Simulation summary

When LiBiTi2O6 (R3) ((0001)-plane biaxial strain: +1.5%) is calculated with GGA-PBEsol, the volume is 11.5 Å³ per atom.
We ran rev-vdW-DF2 on Janus SnSSe and found that its volume is 25.0 Å³ per atom.